crystal, symmetry, case, theory, remark, result
Au3ZnSn3, R-3, "(0001) surface, 11.5 Å film", hybrid DFT (HSE06), -, calculated band gap 0.00 eV
trigonal RbIrPoO6, "P312, No. 149", "Po_i×, calculated in a cell of 27 atoms", DFT (r2SCAN), -, max. displacement of host atoms 0.395 angstrom
MoPt3, P63/mmc, -, vdW-DF-C09, -, ΔEf -0.26 eV per atom
trigonal Hf2CN4, "P-3m1, No. 164", "(11-20)-oriented surface, 8.8 Å slab", DFT-PBEsol, -, CBM depth below vacuum 3.06 eV
monoclinic Mg2Y6C, "C2/m, No. 12", -, DFT (r2SCAN), doubtful: it includes the strain energy of another functional's geometry, ΔEf -0.22 eV per atom
tetragonal LuSi2NbO8, "I-4, No. 82", "V_Si× (site 2 of 2), calculated in a cell of 48 atoms", hybrid DFT (HSE06), -, calculated energy of the lowest unoccupied state relative to the highest occupied state 2.482 eV; net spin magnetisation per cell 4 μ_B; largest local spin magnetic moment μ_spin 0.793 μ_B
rhombohedral BaCaSbBr, "R-3m, No. 166", "Sb_i×, calculated in a cell of 32 atoms", DFT (r2SCAN), -, max. displacement of host atoms 0.265 angstrom
tetragonal MgHg2Zn2Se5, "I-4m2, No. 119", "(100)-oriented surface, 8.3 Å slab", PBEsol+D3(BJ), doubtful: it includes the strain energy of another functional's geometry, specific surface energy 0.53 J/m2
tetragonal Hf2TiSi2, "P4/mbm, No. 127", -, SCAN, -, density of states within about 0.4 eV of the Fermi energy 0.753 states/eV per atom
tetragonal ScZrRuIn, "P4mm, No. 99", "Hf_Sc, site fraction 1/8", DFT (r2SCAN), -, unit cell dimension a 3.227 angstrom; lattice parameter c 7.513 angstrom; avg. dopant–NN distance (13 neighbors) 3.049 angstrom; change in average atomic volume 0.386 %
BeHgZn3Te5, Imm2, "(100) surface, 4.3 Å film", hybrid DFT (HSE06), -, calculated band gap 2.51 eV
MgCd4S3TeSe, Pm, -, hybrid DFT (HSE06), -, calculated density 4.679 g cm⁻³; average nearest-neighbor distance 2.576 angstrom; unit cell dimension a 7.390 angstrom; lattice constant b 4.272 angstrom; lattice parameter c 17.63 angstrom; β (conventional cell) 97.95 deg
rhombohedral BaIrRhCu, "R3m, No. 160", "Ru_Ir, site fraction 1/8", DFT-PBEsol, doubtful, net spin magnetisation per cell 5.104 μ_B
Li6TaBiO8, Fmm2, -, DFT (r2SCAN), -, mean atomic volume 9.8 A^3/atom
SnTe, P-3m1, "neutral Sn vacancy, 36-atom cell", DFT (r2SCAN), -, mean radial shift ⟨Δr⟩ of the defect's first neighbours (negative if inward) 0.090 angstrom; max. displacement of host atoms 0.356 angstrom
tetragonal Mg3VRh4, "P4/mmm, No. 123", -, DFT (r2SCAN), -, ΔEf -0.50 eV per atom
monoclinic Li5AgV2S6Se2, "Cm, No. 8", -, DFT (r2SCAN), -, electron band mass 2.47 m0
SC16 gallium(III) arsenide, "Pa-3, No. 205", "Fe_Ga, site fraction 1/16", DFT-PBEsol, "doubtful: the moment doesn't fit the electron count, so bands are partly filled on this k-mesh", net spin magnetisation per cell 3.339 μ_B; largest local spin magnetic moment μ_spin 2.633 μ_B
cubic tricopper silicide (Cu3Si), "Pm-3m, No. 221", "(111)-oriented surface, 10.4 Å slab", DFT (r2SCAN), -, average nearest-neighbor distance 2.508 angstrom; slab thickness between the outermost nuclei 8.425 angstrom; shortest interatomic distance d_min 2.474 angstrom
monoclinic ordered Mg0.5Zn0.5Se, "Cm, No. 8", "Ni_Zn (site 1 of 2), +0.8% biaxial strain in the (10-10) plane (cubic {211}), 1 in 8 substituted", hybrid DFT (HSE06), -, calculated energy of the lowest unoccupied state relative to the highest occupied state 1.959 eV; net spin magnetisation per cell 2 μ_B; largest local spin magnetic moment μ_spin 1.617 μ_B
tetragonal Zr2TaSi2, "P4/mbm, No. 127", -, TM, -, calculated band gap 0.00 eV
monoclinic VFeMo6B8, "Cm, No. 8", -, PBEsol+DMFT, -, long-time d-shell moment in the paramagnet (maximum over sites) 1.005 μ_B; largest instantaneous d-electron local moment 1.980 μ_B; effective mass enhancement 1.469
cubic Ti3Ga2N, "P4_132, No. 213", "P_N, site fraction 1/4", hybrid DFT (HSE06), -, energy of substitution 1.54 eV
monoclinic Ag2In2GeO6, "C2/m, No. 12", -, DFT (r2SCAN), -, mean bond length at the In site for 6-fold coordination 2.184 angstrom